| formula | space group | functional | electron effective mass [m_e] |
|---|---|---|---|
| BaLaMgRuO<sub>6</sub> | I-4 | DFT (r2SCAN) | 2.10 |
| Rb<sub>2</sub>CeCuF<sub>8</sub> | P-1 | DFT (r2SCAN) | 19.00 |
| SrRe<sub>2</sub>O<sub>8</sub> | P-3m1 | r2SCAN+rVV10 | 2.00 |
| Sr<sub>3</sub>Ga<sub>2</sub>As<sub>4</sub> | C2/c | r2SCAN+rVV10 | 0.39 |
| CaCd(OH)<sub>2</sub>Cl<sub>2</sub> | P3m1 | r2SCAN+rVV10 | 0.49 |
| HgRu(SO<sub>4</sub>)<sub>2</sub> | P-1 | DFT (r2SCAN) | 7.20 |
| BaTmCo<sub>4</sub>O<sub>7</sub> | P1 | r2SCAN+U | 13.00 |
| CaMgF<sub>4</sub> | P4/nbm | DFT (r2SCAN) | 0.56 |
| NpO2 | Fm-3m | DFT (r2SCAN) | 2.80 |
| Tl<sub>3</sub>In<sub>3</sub>CrBr<sub>8</sub> | C2/m | r2SCAN+U+rVV10 | 32.00 |
| Rb<sub>3</sub>Nd<sub>2</sub>AcSe<sub>6</sub> | C2/m | r2SCAN+rVV10 | 0.56 |
| C<sub>7</sub>H<sub>7</sub>N<sub>3</sub>O | P2<sub>1</sub>/c | r2SCAN+rVV10 | 7.30 |
| Rb<sub>2</sub>NaIrCl<sub>6</sub> | P-3m1 | r2SCAN+rVV10 | 1.40 |
| NpSCl | Pmmn | r2SCAN+rVV10 | 7.30 |
| RbTlMnCl4 | P21/m | r2SCAN+U+rVV10 | 1.10 |
| C<sub>6</sub>H<sub>6</sub>O<sub>5</sub>S | P2<sub>1</sub>/c | r2SCAN+rVV10 | 5.40 |
| Ba<sub>3</sub>CdSi<sub>2</sub>O<sub>8</sub> | P-3m1 | DFT (r2SCAN) | 0.47 |
| In<sub>5</sub>As<sub>3</sub>Se<sub>3</sub> | Pmm2 | r2SCAN+rVV10 | 0.09 |
| RbLiPbCl<sub>6</sub> | P312 | r2SCAN+rVV10 | 1.50 |
| K<sub>2</sub>TaI<sub>2</sub>Br<sub>4</sub> | P-1 | r2SCAN+rVV10 | 2.40 |
| PbInS<sub>2</sub>Br | P2<sub>1</sub>/m | r2SCAN+rVV10 | 0.45 |
| CuMg9O10 | C2/m | DFT (r2SCAN) | 25.00 |
| CsAlSbH | R3m | r2SCAN+rVV10 | 0.43 |
| SrMg2MnH8 | P-3m1 | DFT (r2SCAN) | 3.80 |